Q: What does r²SCAN+rVV10 give for antipolar orthorhombic (Pbca) ZrO2 with Al on 6.25% of the cation sites and compensating vacancies on 1.56% of the O sites (clamped to the polar phase's (001) plane at -2% biaxial strain, in its own lowest orientation, one quasi-random Zr30Al2O63 cell) (remark: not checked against measurements)?
A: The energy relative to the polar orthorhombic Pca2_1 film is -16.8 meV per formula unit.

Q: What does DFT (r2SCAN) give for the 13 O atoms (those within 4 Å of the defect) at an O vacancy (charge 0; the missing O was bonded to 4 In; nearest metals In at 1.9 Å, In at 2.2 Å, In at 2.6 Å, In at 2.7 Å and Zn at 3.2 Å) in amorphous multicomponent oxide with In, Ga and Zn cations in a mole ratio of 2:1:1 (remark: not checked against measurements; a learned potential made the glass)?
A: The initial-state contribution to the mean oxygen 1s binding-energy shift from the same atoms in the absence of the defect is 0.02 eV.

Q: What does DFT (r2SCAN) give for a Ga atom (bonded to 4 O; 3.50 Å from the defect) at an O vacancy (charge +2; the missing O was bonded to 1 In, 1 Ga and 2 Zn; nearest metals Ga at 2.0 Å, Zn at 2.1 Å, Zn at 2.2 Å, In at 2.4 Å and Ga at 3.5 Å) in InGaZnO$_{4}$ in the amorphous state (remark: such values missed their lab check; a learned potential made the glass; the sign means little, as η is near 1)?
A: The C_Q(⁷¹Ga) is 12.9 MHz and the EFG asymmetry parameter η is 0.94.

Task: estimate the DFT (r2SCAN) result for the O interstitial near the interfaces of a HfO$_{2}$/SiO$_{2}$/Si(110) gate stack (0.7 Å into the amorphous SiO2 from interface 3, the second interface of SiO2 with HfO2, bonded to 1 Hf + 1 O at charge 0, bonded to 3 Hf at charge -2) (remark: one site in one model; shallow levels aren't counted; the defect moves or rebonds away from this site; its depth differs with its charge).
Answer: defect charge stable across the Si bandgap -2 e

Task: estimate the r²SCAN+rVV10 result for AlEt3 adsorbed on bare monoclinic HfO2(-111) (coverage 0.76 per nm², intact).
Answer: surface deformation energy 0.55 eV, adsorbate distortion energy 0.96 eV, adsorbate-surface interaction energy relative to the deformed fragments -4.22 eV and non-local van der Waals contribution to the adsorption energy -0.70 eV

Q: What does spin-polarized r²SCAN+rVV10 on geometries relaxed without spin give for a shorted capacitor of wurtzite AlN (0001) between IrO2-ended SrIrO3(001) electrodes (8 cation planes thick, cubic perovskite SrIrO3 strained to fit the film, single domain) (remark: the same calculation in r2SCAN+rVV10 missed its lab check; an electrode reconstructed; an interface reacted; includes any change in the interface's bonding)?
A: The switching-induced shift of the electron injection barrier (P away from minus toward the electrode) is 0.42 eV.

Q: What does rev-vdW-DF2 on r²SCAN+rVV10 geometries give for the reaction Si-O + NH3 → Si-NH2 + H-O of one molecule with one Si-O bond in a-SiO_x with x = 1.75 (simulation cell: Si$_{40}$O$_{70}$) (at one 1.61 Å bond picked as typical, with the attacked Si bonded to 4 O, and the leaving O to 2 Si at an angle of 142° to the bond) (remark: barely checked against measurements; the glass is a bond-switching model; probably about 0.2 eV too low, to judge by coupled cluster on molecules)?
A: The E$_{TS}$ (vs. free gas + empty glass) is 1.63 eV.

Task: estimate the harmonic transition-state theory on optB88-vdW//rev-vdW-DF2 result for the reaction Al(CH3CH(CH2)CH3)(iPr-amd)* → Al(CH3CH(CH2)CH3)* + iPr-amd* on Al/Co-terminated CoAl(110) (iPr-amd: N,N'-diisopropylacetamidinate) (remark: the same calculation in rev-vdW-DF2 missed its lab check on barriers).
Answer: lg(k$_{fwd}$/s⁻¹) at 200 °C 6.1, lg(k$_{fwd}$/s⁻¹) at 300 °C 7.3, lg(k$_{fwd}$/s⁻¹) at 400 °C 8.1 and log10(k$_{rev}$/s⁻¹) at 300 °C, per site at unit coverages 9.4

Q: What does r²SCAN + a wind-force scattering model give for a single Rh self-diffusion hop by the vacancy mechanism in RhSi [P2$_{1}$3, No. 198] (2.89 Å jump with fractional vector -0.19, -0.31, 0.5) (remark: this method missed its lab check; may be far off, as the crystal has few carriers; its sign is often wrong in transition metals)?
A: The wind effective charge–resistivity product K for current along the hop direction (negative if the atom is pushed with the electrons) is -176 uOhm cm.

Task: estimate the a collision-limit estimate on PBE0-D3(BJ) result for the gas-phase reaction [MnI2]2 → 2 MnI2 (remark: not checked against measurements; a ground state's spin is unsure).
Answer: upper limit of log10 k∞ (k∞ in s⁻¹) at 200 °C 2.3, upper limit of log10 k∞ (k∞ in s⁻¹) at 300 °C 5.1 and upper limit of log10 k∞ (k∞ in s⁻¹) at 400 °C 7.1

Q: What does DFT-LDA give for cobalt at a Σ7 (321)[$\bar{1}$11] symmetrical tilt grain boundary in face-centered cubic rhodium (substituting for Rh, 1.23 solute atoms per nm²)?
A: The local magnetic moment on the Co solute is 1.25 μB.

Task: estimate the r²SCAN + SOC + Boltzmann transport result for B$_{2}$CoMo$_{2}$ [Immm, No. 71] (remark: the same calculation in r2SCAN missed its lab check).
Answer: EMFP at 295 K, ∥ a (ρλ product / phonon-limited resistivity) 4.99 nm, λ$_{b}$ at 295 K, electron mean free path from (ρλ)_b/ρ$_{ph}$,b 5.31 nm, c-axis electron mean free path at 295 K, ρλ/ρ$_{ph}$ 5.14 nm, current-weighted average electronic mean free path in the a direction at 295 K 5.30 nm, λ$_{e}$ along b (current-weighted, T = 295 K) 5.77 nm and current-weighted electron MFP along c at 295 K 5.52 nm

Q: What does HSE06-D3(BJ)//r²SCAN+rVV10 give for the etch step (*Si)2(*SiF)Si• + PF5(g) → (*Si)2(*SiF)SiF + PF4(g) (the dangling bond taking F from PF5) on (2×1)-reconstructed Si(100) carrying one F on every dimer atom (1.18 nm² cell) (remark: not checked against measurements; the path was followed in a higher electronic state)?
A: The binding energy of the reactant on the surface before reaction (negative if bound) is -0.30 eV.

Task: estimate the ωB97M-V//ωB97X-D3(BJ) result for WO⁺ formation from gas-phase WO$_{2}$ (e⁻ + WO$_{2}$ → WO⁺ + O + 2e⁻) (remark: not checked against measurements; spin-contaminated).
Answer: thermodynamic energy threshold E$_{thr}$ at 0 K 14.63 eV

Q: What does transition-state theory on HSE06-D3(BJ)//r²SCAN+rVV10 give for the reaction [C4H10O3Si]H* + MoO2Cl2 → [C4H10O3Si]MoO2Cl* + HCl at a full inhibitor layer of butyltrihydroxysilane (bound by Si(nBu)(OH)3 + NH2* → SiC4H11O3* + NH3; 3.4 per nm²) on a-Si$_{3}$N$_{4}$ with 4.3 NH$_{2}$/nm² and 4.3 NH/nm² (1.16 nm² cell, gas at 10 Pa) (remark: not checked against measurements; an unconfirmed saddle; its edge-sharing tetrahedra may be unusually reactive; one patch of a glass that a learned potential made; the separated products may be too high; the slab has a lower form; with estimated vibrations)?
A: The log10(net TOF / s⁻¹) at 250 °C, without competing reactions is -1.5, the log10(net TOF / s⁻¹) at 400 °C, without competing reactions is -1.3 and the log10(net TOF / s⁻¹) at 550 °C, without competing reactions is -1.2.

Task: estimate the PBEsol on HSE06 geometries result for C$_{\mathrm{i}}$ in zinc blende CSi (3C polytype, charge 0, spin 1, about D2d symmetry, nucleus: C with 4 Si at 1.85 to 1.90 Å, 2.75 Å from the atom with the most spin, mean of 8 alike) (remark: not a gapped ground state in this method).
Answer: carbon-13 contact hyperfine coupling 10.3 MHz, ¹³C anisotropic hyperfine parameter b (A∥ = a + 2b) 1.52 MHz and Voronoi atomic spin population ρ 0.030 electrons

Q: What does DD-PBE0 + transition-state theory with r²SCAN prefactors give for hydrogen interstitial (H_i) in a-In-Ga-Zn-O with In:Ga:Zn = 2:1:3 (mean over samples) (remark: a learned potential made the glass; the activation energy is too high, to judge by measurements)?
A: The base-10 logarithm of the defect diffusivity in cm²/s at 100 °C in the +1 charge state is -18.9, the base-10 logarithm of the defect diffusivity in cm²/s at 200 °C in the +1 charge state is -15.2, the base-10 logarithm of the defect diffusivity in cm²/s at 300 °C in the +1 charge state is -12.7 and the base-10 logarithm of the defect diffusivity in cm²/s at 400 °C in the +1 charge state is -11.0.

Q: What does r²SCAN + T-matrix and Boltzmann transport give for H$_{\mathrm{As}}$ in zinc blende AlAs [F$\bar{4}$3m, No. 216] (neutral, H relaxed off the site, like an interstitial beside a vacancy, 1e20 defects/cm³) (remark: this method missed its lab check)?
A: The lattice thermal conductivity κ$_{L}$ at 200 K is 36.0 W m-1 K-1, the lattice thermal conductivity κ$_{L}$ at 400 K is 22.6 W m-1 K-1 and the lattice thermal conductivity κ$_{L}$ at 600 K is 17.2 W m-1 K-1.

Q: What does DFT (r2SCAN) give for an H atom (neighbours Zn at 1.61 Å (which has 3 O), Zn at 1.70 Å (3 O); nearest O at 2.33 and 2.42 Å) at interstitial H (charge -1; as H on metal; nearest metals Zn at 1.6 Å, Zn at 1.7 Å, Zn at 2.7 Å, Zn at 2.8 Å and In at 2.8 Å) in amorphous In-Zn-O with In:Zn = 1:5 (remark: such values missed their lab check, which had only other elements; a learned potential made the glass; usually not the lowest form at this charge)?
A: The C_Q (e²qQ/h) of ²H is 0.050 MHz and the EFG asymmetry parameter η is 0.79.

Q: What does harmonic transition-state theory on r²SCAN+rVV10//rev-vdW-DF2 give for the reaction Ti(N(CH3)2)2(NH3)Cl* → Ti(N(CH3)2)2Cl* + NH3* on N/Ti-terminated TiN(100) (remark: the same calculation in rev-vdW-DF2 missed its lab check on barriers; no saddle was found on the path)?
A: The lg(k$_{fwd}$/s⁻¹) at 200 °C is 8.0, the lg(k$_{fwd}$/s⁻¹) at 300 °C is 9.0, the lg(k$_{fwd}$/s⁻¹) at 400 °C is 9.6 and the log10(k$_{rev}$/s⁻¹) at 300 °C, per site at unit coverages is 9.7.

Task: estimate the PBE0-D3(BJ)//ωB97X-D3(BJ) result for the gas-phase dissociative ionization e⁻ + PH2(NHMe) → PH2 + NHMe⁺ (rearranged) + 2 e⁻ (remark: not checked against measurements).
Answer: thermodynamic energy threshold E$_{thr}$ at 0 K 9.03 eV

Task: estimate the r²SCAN+rVV10 result for dysprosium-doped wurtzite GaN (8.33% of cation sites) (stress-free, one quasi-random Ga44Dy4N48 cell, uniform polarization reversal through the layered hexagonal structure) (remark: this method missed its lab check; real films switch at far lower fields).
Answer: intrinsic E$_{c}$ from the steepest slope of the path (forward) 36.3 MV/cm and intrinsic switching field from the maximum slope of the energy path, backward 36.4 MV/cm

Task: estimate the a collision-limit estimate on ωB97M(2)//PBE0-D3(BJ) result for the gas-phase reaction SeMe2 → SeMe + Me (remark: not checked against measurements).
Answer: upper limit of log10 k∞ (k∞ in s⁻¹) at 200 °C -11.5, upper limit of log10 k∞ (k∞ in s⁻¹) at 300 °C -6.4 and upper limit of log10 k∞ (k∞ in s⁻¹) at 400 °C -2.8

Q: What does optB88-vdW//rev-vdW-DF2 give for the reaction cod* → cyclo[CCH2CH2CHCHCH2CH2CH]* + H* on Ir(211) (cod: 1,5-cyclooctadiene) (remark: the same calculation in rev-vdW-DF2 missed its lab check)?
A: The E$_{TS}$ − E$_{IS}$, with the adsorbed reactant as initial state is 0.58 eV and the TS energy vs. gas-phase reactant is -2.58 eV.